First-principles data

Formula & Symmetry & Method & Remark & Result \\
\hline
PPtSr & No. 198 & r2SCAN meta-GGA & - & root-mean-square Fermi velocity 2.67 10⁵ m/s \\
Ni$_{2}$P$_{2}$SrYb & No. 194 & r2SCAN meta-GGA & - & volume 18.3 Å³ per atom \\
SbAsO3 & C2/c & r2SCAN+rVV10 & - & magnetic moment 0.00 μB per atom \\
BeGeLi$_{2}$O$_{4}$ & No. 7 & r2SCAN, static, by perturbation theory & - & powder-averaged static d 0.59 pm/V; largest static d for like polarisations 0.89 pm/V \\
Cs2TeO3 & P321 & r2SCAN+rVV10 & without LO-TO splitting & highest zone-center phonon 767 cm⁻¹ \\
monoclinic CeNbO$_{4}$ & - & r2SCAN meta-GGA & the magnetic order is undecided & largest atomic moment 0.94 μB; magnetisation 0.14 T; lead of parallel spins over the best other order 0.0 meV per magnetic atom \\
Mn$_{3}$S$_{2}$Se & No. 44 & r2SCAN+rVV10 & - & holes' distance to the next band at their edge 0.15 eV; electrons' least distance to the next band, among the states near their edge 0.00 eV; holes' least distance to the next band, among the states near their edge 0.08 eV \\
F$_{4}$LiMo & No. 65 & r2SCAN+U & - & formation energy -2.90 eV per atom \\
As$_{2}$CaNi$_{4}$ & No. 136 & r2SCAN+rVV10 & - & formation energy -0.54 eV per atom \\
I$_{3}$InTl$_{2}$ & No. 65 & r2SCAN+rVV10, averaged at 300 K & - & mean hole mass 0.42 mₑ \\
PtTi3N2 & P63/mmc & r2SCAN meta-GGA & - & calculated band gap 0.00 eV \\
BaBiO$_{6}$SrTa & No. 4 & r2SCAN meta-GGA & - & electron mass in the lightest direction 0.59 mₑ; electron mass in the heaviest direction 1.65 mₑ; density-of-states mass of the electrons 1.04 mₑ; electrons' distance to the next band at their edge 0.20 eV; electrons' least distance to the next band, among the states near their edge 0.15 eV; distance from the electrons' edge to the other spin's 0.00 eV \\